DFT results

tetragonal (P42/nmc) HfO2 with Sr on 6.25% of the cation sites and Nb on 12.5% of the cation sites, stress-free, one quasi-random Hf26Nb4Sr2O64 cell / r²SCAN+rVV10 (remark: the tetragonal cell is distorted, and is tetragonal only on average) / effective coordination number around O 3.0 / average bond length l_av of O 2.102 Å
tetragonal (P42/nmc) ZrO2 with La on 9.38% of the cation sites and V on 9.38% of the cation sites, stress-free, one quasi-random Zr26La3V3O64 cell / r²SCAN+rVV10 (remark: the tetragonal cell is distorted, and is tetragonal only on average) / effective coordination number around O 2.8 / average bond length l_av of O 2.077 Å
aluminum and tungsten co-doped ZrO2, antipolar orthorhombic phase (Pbca), at 12.5% and 6.25% of cation sites, respectively, zero stress, one Zr26Al4W2O64 special quasirandom structure (SQS) / r²SCAN+rVV10 / effective coordination number around O 3.2 / average bond length l_av of O 2.098 Å
polar orthorhombic (Pca21) Hf0.5Zr0.5O2 with Mg on 6.25% of the cation sites and compensating vacancies on 3.12% of the O sites, coherent with the (111) plane of the polar phase at -2% biaxial strain, in its own most stable orientation, one SQS supercell (Hf15Zr15Mg2O62) / r²SCAN+rVV10 / effective coordination number around O 3.4 / average bond length l_av of O 2.117 Å
tetragonal P42/nmc Hf0.5Zr0.5O2 co-doped with Al on 3.12% of cation sites and H on 1.56% of anion sites, zero stress, one Zr16Hf15AlO63H special quasirandom structure (SQS) / r²SCAN+rVV10 / effective coordination number around O 3.2 / average bond length l_av of O 2.127 Å / effective coordination number around H 2.7 / average bond length l_av of H 2.084 Å
zinc blende Zn0.67Mg0.33O doped with Al on 4.17% of cation sites, charge-compensated by cation vacancies on 2.08% of cation sites, zero stress, one Zn29Mg16Al2O48 special quasirandom structure (SQS) / r²SCAN+rVV10 / effective coordination number around O 3.8 / average bond length l_av of O 1.951 Å
tetragonal P42/nmc Hf0.5Zr0.5O2 co-doped with Sc on 6.25% of cation sites and H on 3.12% of anion sites, zero stress, one Hf15Zr15Sc2O62H2 special quasirandom structure (SQS) / r²SCAN+rVV10 / effective coordination number around O 3.4 / average bond length l_av of O 2.145 Å / effective coordination number around H 2.5 / average bond length l_av of H 2.098 Å
polar orthorhombic HfO2 (space group Pca2_1) with 6.25% of the cations replaced by Y and 6.25% by Nb, coherent with the (001) plane of the polar phase at 0% biaxial strain, in its own most stable orientation, one SQS supercell (Hf28Y2Nb2O64) / r²SCAN+rVV10 / effective coordination number around O 3.4 / average bond length l_av of O 2.128 Å
scandium and tungsten co-doped HfO2, antipolar orthorhombic phase (Pbca), at 6.25% and 3.12% of cation sites, respectively, zero stress, one Hf29Sc2WO64 special quasirandom structure (SQS) / r²SCAN+rVV10 / effective coordination number around O 3.4 / average bond length l_av of O 2.123 Å
Zn/O co-doped AlN (4.17% Zn on metal sites, 4.17% O on anion sites) constrained to the flat-layered hexagonal geometry, zero stress, one Al46Zn2N46O2 special quasirandom structure (SQS) / r²SCAN+rVV10 / effective coordination number around O 4.0 / average bond length l_av of O 1.960 Å
nonpolar orthorhombic Pbcn polymorph of Hf0.75Zr0.25O2 at an Sc cation fraction of 6.25% and a compensating O-vacancy site fraction of 1.56%, zero stress, one Hf23Zr7Sc2O63 special quasirandom structure (SQS) / r²SCAN+rVV10 / effective coordination number around O 2.9 / average bond length l_av of O 2.082 Å
yttrium-doped Hf0.25Zr0.75O2, antipolar orthorhombic phase (Pbca), 12.5% of cation sites doped, 3.12% of oxygen sites vacant as compensation, zero stress, one Zr21Hf7Y4O62 special quasirandom structure (SQS) / r²SCAN+rVV10 / effective coordination number around O 3.4 / average bond length l_av of O 2.148 Å